transition-state theory on HSE06-D3(BJ)//r²SCAN+rVV10 gives the reaction OH* + Hhfac → hfac* + H2O (Hhfac = hexafluoroacetylacetone (enol)) on methylated a-SiO2 representing SiOCH, with surface densities of 2.8 nm⁻² for Si-CH3 and 1.4 nm⁻² for OH (lateral cell area 1.45 nm², under 10 Pa of gas) (remark: r2SCAN+rVV10 missed its lab check on sticking probabilities; one patch of a glass that a learned potential made; the slab may have a lower form) a log10 of the net rate per site in s⁻¹ at 150 °C, ignoring competing reactions of -7.8, a log10 of the net rate per site in s⁻¹ at 250 °C, ignoring competing reactions of -6.6, a log10 of the net rate per site in s⁻¹ at 350 °C, ignoring competing reactions of -5.8 and a log10 of the net rate per site in s⁻¹ at 450 °C, ignoring competing reactions of -5.2.